Simulation summary

When O/Zn(1 ML)/Re(0001) is calculated with RPA (GPAW), the O adatom adsorption energy (1/4 ML) is -2.09 eV, the differential O adsorption energy from 1/4 to 1/2 ML is -1.83 eV and the E_ads(O) from 1/2 to 1 ML is 0.305 eV.